Computed values

compound; space group; system; functional; sphere-integrated magnetisation of the outermost iron atoms [Bohr magnetons]
Ba3Fe2WO9; P6_3mc; (10-10) surface, BaO (out of Ba2FeWO2) termination above 2 O, BaFeWO (out of Ba2FeWO2) and 4 O; r2SCAN+U; 3.64